amorphous In-Zn oxide (In:Zn = 1:3), Zn atom (bonded to 3 O; to 4 O without the defect; 4.00 Å from the defect) at an O vacancy holding one H (charge +1; as H on metal; the missing O was bonded to 1 In and 3 Zn; nearest metals In at 1.8 Å, Zn at 2.1 Å, Zn at 2.2 Å, Zn at 2.2 Å and In at 3.3 Å) / HSE06 on r²SCAN geometries (remark: such values missed their lab check; a learned potential made the glass) / C_Q (e²qQ/h) of ⁶⁷Zn 42.2 MHz
indium zinc oxide (amorphous, 1 In per 2 Zn), Zn atom (bonded to 4 O at 1.90 to 2.16 Å), defect-free quenched configuration #6 / LAK on r²SCAN geometries (remark: such values missed their lab check; a learned potential made the glass) / C_Q (e²qQ/h) of ⁶⁷Zn -30.3 MHz
amorphous In-Zn oxide (In:Zn = 1:5), Zn atom (bonded to 4 O; 3.60 Å from the defect) at an O vacancy holding two H (charge 0; as two H on metals; the missing O was bonded to 2 In and 2 Zn; nearest metals Zn at 1.9 Å, In at 2.2 Å, In at 2.5 Å, Zn at 2.7 Å and Zn at 3.6 Å) / HSE06 on r²SCAN geometries (remark: such values missed their lab check; a learned potential made the glass) / C_Q (e²qQ/h) of ⁶⁷Zn 13.6 MHz
amorphous oxide with a metal composition of In:Ga:Zn = 2:1:3, Zn atom (bonded to 4 O; 3.17 Å from the defect) at interstitial H (charge +1; as a hydroxyl; nearest metals Zn at 2.4 Å, Zn at 2.5 Å, Zn at 2.6 Å, Ga at 2.9 Å and Zn at 3.2 Å) / LAK on r²SCAN geometries (remark: such values missed their lab check; a learned potential made the glass; includes a lasting rearrangement of the glass) / C_Q (e²qQ/h) of ⁶⁷Zn -21.0 MHz
gallium zinc oxide (amorphous, 1 Ga per 1 Zn), Zn atom (bonded to 4 O at 1.89 to 2.05 Å) (the higher in coupling of 2 such), defect-free quenched configuration #3 / LAK on r²SCAN geometries (remark: such values missed their lab check; a learned potential made the glass; the sign means little, as η is near 1) / C_Q (e²qQ/h) of ⁶⁷Zn -21.2 MHz
gallium zinc oxide (amorphous, 1 Ga per 2 Zn), Zn atom (neighbours O at 1.92, 1.96 and 2.00 Å; H at 1.65 Å; nearest metal Zn at 2.62 Å; 1.65 Å from the defect) at an O vacancy holding one H (charge +1; as H on metal; the missing O was bonded to 1 Ga and 3 Zn; nearest metals Zn at 1.8 Å, Zn at 1.9 Å, Zn at 2.8 Å, Ga at 3.0 Å and Zn at 3.2 Å) / LAK on r²SCAN geometries (remark: such values missed their lab check; a learned potential made the glass; includes a lasting rearrangement of the glass) / C_Q (e²qQ/h) of ⁶⁷Zn 13.3 MHz / electric-field-gradient (EFG) asymmetry η 0.21
gallium zinc oxide (amorphous, 1 Ga per 5 Zn), Zn atom (bonded to 5 O; 2.60 Å from the defect) at interstitial H (charge -1; as a hydroxyl; nearest metals Ga at 2.4 Å, Zn at 2.6 Å, Zn at 2.7 Å, Zn at 2.8 Å and Zn at 2.8 Å) / r²SCAN (remark: such values missed their lab check; a learned potential made the glass; metals trap two of the electrons, and in HSE06 such forms are almost never as stable as charge +1; includes a lasting rearrangement of the glass) / C_Q (e²qQ/h) of ⁶⁷Zn -18.1 MHz / electric-field-gradient (EFG) asymmetry η 0.65